Computed values

According to DFT-HSE06, orthorhombic Ta3WCo2 in Fmm2 has an incompressibility of 261 GPa.

At the DFT-HSE06 level, tetragonal CaOs2Al3 in P4/mmm shows an incompressibility of 120 GPa.

At the DFT-PBEsol level, tetragonal Ba4H4At3Cl in I4mm shows an incompressibility of 24 GPa.

At the DFT-PBEsol level, rhombohedral SrYB2O6 in R-3 shows an incompressibility of 90 GPa.

At the DFT (LDA) level, monoclinic Ag2CdSnSe2S2 in Pm shows an incompressibility of 59 GPa.

According to PET-OMat-S (machine-learned potential), trigonal In6P3AsSb2 in P3m1 has an incompressibility of 46 GPa.

At the DFT-PBEsol level, monoclinic VReSb4 in Cm shows an incompressibility of 112 GPa.

At the PET-OMAD-S (machine-learned potential) level, rhombohedral Hf2TaC2 in R-3m shows an incompressibility of 192 GPa.

According to DFT-PBEsol, rhombohedral InGa2B2As5 in R3m has an incompressibility of 78 GPa.

According to DFT-PBEsol, Hf2CrRh in P4/mmm has an incompressibility of 173 GPa.

According to PET-MAD-S 1.6 (machine-learned potential), tetragonal InBN2 in P-4m2 has an incompressibility of 221 GPa.

According to DFT-PBEsol, orthorhombic Ba2Au3Ga in Pmm2 has an incompressibility of 52 GPa.

At the CAM-B3LYP level, trigonal Sr3Ti2ZrO9 in P-3m1 shows an incompressibility of 186 GPa.

At the PET-OMat-S (machine-learned potential) level, tetragonal Y2Hf2GeSi in P4mm shows an incompressibility of 84 GPa.

At the DFT-PBEsol level, tetragonal InAl4N3As2 in I-4m2 shows an incompressibility of 121 GPa.

At the PET-OMAD-S (machine-learned potential) level, TiVInC in P-6m2 shows an incompressibility of 136 GPa.

According to DFT-PBEsol, monoclinic Ga4AsP3 in Cm has an incompressibility of 81 GPa.

According to DFT-PBEsol, Ag2HgGeS4 in I-4 has an incompressibility of 65 GPa.

At the MACE-MPA-0 (machine-learned potential) level, tetragonal TiMo5Ge2 in P-4m2 shows an incompressibility of 246 GPa.

According to DFT-PBEsol, Cu2CdSiSeSTe2 in P1 has an incompressibility of 65 GPa.

At the MACE-MPA-0 (machine-learned potential) level, half-Heusler HfIrAs in F-43m shows an incompressibility of 183 GPa.

At the EAM (force field) level, Co2NiPt2Cu in I4/mmm shows an incompressibility of 192 GPa.

According to DFT-PBEsol, tetragonal Cs2PbCl2Br2 in I4/mmm has an incompressibility of 17 GPa.

According to DFT (LDA), hexagonal Li2Ca2PAs in P-6m2 has an incompressibility of 55 GPa.